Computed values

Q: What does PBEsol give for wurtzite Al0.75Sc0.25N with B on 8.33% of the cation sites ((0001) film at -2% biaxial strain, one quasi-random Al32Sc12B4N48 cell) (remark: not checked against measurements)?
A: The a-axis lattice parameter is 3.147 Å and the c lattice parameter is 5.050 Å.

Q: What does LDA give for PbTiO$_3$ perovskite (stress-free, space group P4mm, pseudocubic axes a ≤ b ≤ c) (remark: this method missed its lab check; functionals give different forms of the perovskite cell)?
A: The cell length a is 3.859 Å, the length of lattice vector b is 3.859 Å, the unit cell parameter c is 4.054 Å and the volume per formula unit is 60.37 Å3.

Q: What does LDA give for layered hexagonal GaN kept flat, O substituting on 12.5% of the anion sites, with vacancies on 4.17% of the cation sites compensating (stress-free, Ga46N42O6 cell) (remark: not checked against measurements)?
A: The a-axis lattice parameter is 3.282 Å and the c lattice parameter is 4.617 Å.

Q: What does HSE06 give for HfO$_2$:Sc (Pca2₁, 6.25% cation-site substitution, 1.56% of O sites vacant for charge balance) (stress-free, one quasi-random Hf30Sc2O63 cell) (remark: not checked against measurements)?
A: The a-axis lattice parameter is 5.238 Å, the unit-cell dimension along the b axis is 5.034 Å and the c lattice parameter is 5.072 Å.

Q: What does PBEsol give for wurtzite Al$_{0.75}$Sc$_{0.25}$N doped with 25% Ga on the cation sites (stress-free, one quasi-random Al24Sc12Ga12N48 cell)?
A: The a-axis lattice parameter is 3.236 Å and the c lattice parameter is 5.076 Å.

Task: estimate the r²SCAN+rVV10 result for SrTiO$_3$ perovskite (2 Sc_Ti + 1 O vacancy per 4 f.u.) (lowest arrangement found, stress-free, space group Cm, pseudocubic axes a ≤ b ≤ c) (remark: not checked against measurements).
Answer: cell length a 3.937 Å, length of lattice vector b 4.000 Å, unit cell parameter c 4.031 Å, volume per formula unit 63.48 Å3, mean angle subtended at a shared anion by adjacent octahedral cations 163.2 degrees and largest cell-angle deviation Δθ$_{max}$ from 90° 1.2 degrees

Task: estimate the RPBE result for Ba$_2$N (R$\bar{3}$m) (remark: without dispersion, so weakly bound layers or chains may lie too far apart).
Answer: lattice parameter a (hexagonal setting) 4.093 Å and lattice parameter c (hexagonal setting) 23.110 Å

Q: What does r²SCAN+rVV10 give for Al,Si-codoped polar orthorhombic (Pca2_1) Hf$_{0.5}$Zr$_{0.5}$O$_2$ with Al on 6.25% and Si on 3.12% of the cation sites and compensating vacancies on 1.56% of the O sites (stress-free, one quasi-random Zr15Hf14Al2SiO63 cell) (remark: not checked against measurements; the polar phase is strongly distorted)?
A: The a-axis lattice parameter is 5.248 Å, the unit-cell dimension along the b axis is 4.991 Å and the c lattice parameter is 5.042 Å.

Task: estimate the r²SCAN+rVV10 result for rutile TiO2 with 2 Mg for Ti and 4 Ta for Ti in 12 formula units (lowest arrangement found, stress-free, space group Cmmm, the ideal rutile cell's axes a ≤ b) (remark: not checked against measurements).
Answer: cell length a 4.640 Å, length of lattice vector b 4.640 Å, unit cell parameter c 3.020 Å and volume per formula unit 32.51 Å3

Task: estimate the r²SCAN+rVV10 result for HfO$_2$:Al (Pca2₁, 6.25% cation-site substitution, 1.56% of O sites vacant for charge balance) ((111) film at -1% biaxial strain, one quasi-random Hf30Al2O63 cell) (remark: not checked against measurements).
Answer: a-axis lattice parameter 5.201 Å, unit-cell dimension along the b axis 4.989 Å and c lattice parameter 5.007 Å

Task: estimate the r2SCAN result for zinc blende Al0.67Sc0.33N with P on 8.33% of the anion sites (stress-free, one quasi-random Al32Sc16P4N44 cell) (remark: not checked against measurements).
Answer: a-axis lattice parameter 4.619 Å

Q: What does r2SCAN give for ScAu$_4$ (I4/m)?
A: The a-axis length is 6.608 Å and the unit-cell parameter c is 4.056 Å.

Task: estimate the PBEsol result for wurtzite GaN doped with 4.17% B on the cation sites ((0001) film at +3% biaxial strain, one quasi-random Ga46B2N48 cell) (remark: not checked against measurements).
Answer: a-axis lattice parameter 3.251 Å and c lattice parameter 5.071 Å

Q: What does LDA give for HfO$_2$:Sc (Pca2₁, 6.25% cation-site substitution, 1.56% of O sites vacant for charge balance) ((111) film at -3% biaxial strain, one quasi-random Hf30Sc2O63 cell) (remark: not checked against measurements)?
A: The a-axis lattice parameter is 5.105 Å, the unit-cell dimension along the b axis is 4.922 Å and the c lattice parameter is 4.972 Å.

Task: estimate the LDA result for B1-phase Al$_{0.75}$Sc$_{0.25}$N with Ca occupying 2.08% and Zr occupying 2.08% of cation sites (stress-free, one quasi-random Al34Sc12ZrCaN48 cell) (remark: not checked against measurements).
Answer: a-axis lattice parameter 4.170 Å

Q: What does r2SCAN give for TlS (R$\bar{3}$m) (remark: without dispersion, so weakly bound layers or chains may lie too far apart)?
A: The lattice parameter a (hexagonal setting) is 3.998 Å and the lattice parameter c (hexagonal setting) is 21.923 Å.